Simulation summary

Experimentally, KClO4 (Pnma) has a refractive index of 1.4717.
Q: What does HSE give for cubic potassium perchlorate (F$\bar{4}$3m)?
A: The ε$_{inf}$ is 2.01, the real part of the refractive index is 1.42, the optical birefringence is 0.000, the sub-gap reflectivity R is 0.030 and the electronic polarizability is 6.25 Å³ per formula unit.

Task: estimate the HSE result for hexagonal aluminum vanadate (P6$_3$mc).
Answer: ε$_{inf}$ 2.36, real part of the refractive index 1.54, optical birefringence 0.003, sub-gap reflectivity R 0.045 and electronic polarizability 9.36 Å³ per formula unit

Task: estimate the r²SCAN+U and HSE06 result for triclinic FeW$_3$(PO$_4$)$_6$ (P1).
Answer: ε$_{inf}$ 3.40, vibrational part of the static dielectric constant 6.25, real part of the refractive index 1.84, optical birefringence 0.031, sub-gap reflectivity R 0.088 and electronic polarizability 49.5 Å³ per formula unit

Task: estimate the HSE result for tetragonal CrZrTaO$_6$ (P4$_2$nm).
Answer: ε$_{inf}$ 4.76, real part of the refractive index 2.18, optical birefringence 0.128, sub-gap reflectivity R 0.138 and electronic polarizability 13.8 Å³ per formula unit

Q: What does r²SCAN give for monoclinic SrCa$_4$O$_5$ (C2/m)?
A: The ε$_{inf}$ is 3.53, the vibrational part of the static dielectric constant is 11.9, the real part of the refractive index is 1.88, the optical birefringence is 0.000, the sub-gap reflectivity R is 0.093 and the electronic polarizability is 15.8 Å³ per formula unit.

Task: estimate the HSE result for monoclinic Zn$_2$Ta$_2$O$_7$ (C2/c).
Answer: ε$_{inf}$ 3.56, real part of the refractive index 1.89, optical birefringence 0.047, sub-gap reflectivity R 0.095 and electronic polarizability 16.3 Å³ per formula unit

Task: estimate the r²SCAN and r²SCAN+rVV10 result for tetragonal In$_2$Se$_2$S (I4$_1$md).
Answer: ε$_{inf}$ 4.93, vibrational part of the static dielectric constant 3.01, real part of the refractive index 2.22, optical birefringence 0.047, sub-gap reflectivity R 0.143 and electronic polarizability 22.3 Å³ per formula unit

Task: estimate the HSE result for full-Heusler Ba$_2$AuSb.
Answer: ε$_{inf}$ 15.0, real part of the refractive index 3.88, optical birefringence 0.000, sub-gap reflectivity R 0.348 and electronic polarizability 27.1 Å³ per formula unit

Task: estimate the HSE result for trigonal tungsten sulfoselenide (P$\bar{3}$m1).
Answer: ε$_{inf}$ 10.8, real part of the refractive index 3.29, optical birefringence 1.298, sub-gap reflectivity R 0.285 and electronic polarizability 10.6 Å³ per formula unit

Q: What does r²SCAN give for rhombohedral Ag$_3$InF$_6$ (R$\bar{3}$c)?
A: The ε$_{inf}$ is 2.78, the vibrational part of the static dielectric constant is 4.39, the real part of the refractive index is 1.67, the optical birefringence is 0.025, the sub-gap reflectivity R is 0.063 and the electronic polarizability is 14.0 Å³ per formula unit.

Task: estimate the r²SCAN+U and HSE06 result for orthorhombic PbFeO(BO$_3$) (Pnma).
Answer: ε$_{inf}$ 4.45, vibrational part of the static dielectric constant 9.72, real part of the refractive index 2.11, optical birefringence 0.188, sub-gap reflectivity R 0.127 and electronic polarizability 11.3 Å³ per formula unit

Q: What does HSE give for monoclinic BiCoSnO$_5$ (C2/c)?
A: The ε$_{inf}$ is 5.26, the real part of the refractive index is 2.29, the optical birefringence is 0.205, the sub-gap reflectivity R is 0.154 and the electronic polarizability is 15.0 Å³ per formula unit.

Task: estimate the r²SCAN result for NASICON-type SrTi$_4$(PO$_4$)$_6$.
Answer: ε$_{inf}$ 3.56, vibrational part of the static dielectric constant 12.5, real part of the refractive index 1.89, optical birefringence 0.007, sub-gap reflectivity R 0.094 and electronic polarizability 49.9 Å³ per formula unit

Q: What does HSE give for monoclinic Ca$_3$AlN$_3$ (P2$_1$/c)?
A: The ε$_{inf}$ is 4.96, the real part of the refractive index is 2.23, the optical birefringence is 0.031, the sub-gap reflectivity R is 0.145 and the electronic polarizability is 13.8 Å³ per formula unit.

Q: What does HSE give for monoclinic strontium monofluorophosphate (P2$_1$/c)?
A: The ε$_{inf}$ is 2.45, the real part of the refractive index is 1.56, the optical birefringence is 0.047, the sub-gap reflectivity R is 0.048 and the electronic polarizability is 6.36 Å³ per formula unit.

Task: estimate the r²SCAN and r²SCAN+rVV10 result for cubic Ba$_4$GeP$_4$ (P$\bar{4}$3n).
Answer: ε$_{inf}$ 7.92, vibrational part of the static dielectric constant 10.5, real part of the refractive index 2.81, optical birefringence 0.000, sub-gap reflectivity R 0.226 and electronic polarizability 46.8 Å³ per formula unit